Computed values

tetragonal Zr4Mg3 (101) surface (I4/mmm), d_slab = 9.1 Å | HSE06 (remark: doubtful: it includes the strain energy of another functional's geometry) | surface energy: 1.6 J/m2
tetragonal Cu2AgPt (I4/mmm), Ni_Cu, substitution level 1/16 | PET-OMat-S (machine-learned potential) | substitution energy: 0.4 eV